Computed values

crystal & symmetry & case & method & ω at 50% κph accumulation [1/cm] & ω at 90% κph accumulation [1/cm] \\
\hline
IrMg2BiO8 & Cmmm, No. 65 & 300 K & DFT-r2SCAN & 66 & 163 \\